The tantalum–carbon complex (Ta_Hf–C_O) in monoclinic hafnium oxide (charge -1, on the O site with 4 Hf at 2.14 to 2.25 Å, atom: C with 1 Ta at 1.96 Å and 3 Hf at 2.17 to 2.22 Å, part of the defect) was studied in PBEsol ΔSCF on r²SCAN geometries (remark: such values missed their lab check), where its ΔEB(C 1s) relative to C_i (q = +4) equals -10.95 eV.

A C atom (in C4H10AlO4; bonded to 3 H and C; one of 2 alike) of the adsorbed product of the step O-AlMe(OiPr)* + O3 → O-Al(OiPr)(OOOMe)* (earlier: AlMe2(OiPr) monomer binds at O-H and loses Me as CH4) on hydroxyl-covered (0001) face of alpha-Al2O3 bearing 15.3 bridged OH groups per square nanometre (coverage = 0.73/nm2) was studied in r²SCAN ΔSCF on r²SCAN+rVV10 geometries (remark: not checked against measurements; the product may have lower forms), where its C 1s binding energy minus that of C bonded to 3 H and one C in gaseous AlMe2(OiPr) equals -1.31 eV, its initial-state part of the C 1s shift (relative to C bonded to 3 H and C in gaseous AlMe2(OiPr)) equals -0.61 eV and its C 1s CLS, final-state (screening) term, relative to C bonded to 3 H and C in gaseous AlMe2(OiPr) equals -0.70 eV.

Within HSE06 ΔSCF on r²SCAN+rVV10 geometries, a C atom (in a molecule with no bond to the surface; bonded to 3 H and N) of intact adsorbed MeNH2 on α-cristobalite SiO2(101) surface with 4.9 single silanol groups per nm² (coverage = 0.61/nm2) (remark: not checked against measurements) is found to have a core-level C 1s binding-energy shift (relative to C bonded to 3 H and N in gaseous MeNH2) of -0.04 eV.

A C atom (bonded to 3 H and C; one of 2 alike) of intact adsorbed ZnEt2 on clean Cu(111) (coverage = 0.67/nm2) was studied in PBEsol ΔSCF on r²SCAN+rVV10 geometries (remark: not checked against measurements; at best metastable, as a reacted form is lower), where its C 1s CLS (reference: C bonded to 3 H and C in gas-phase Et2Zn, work function φ of the adsorbate-free surface added) equals -1.44 eV.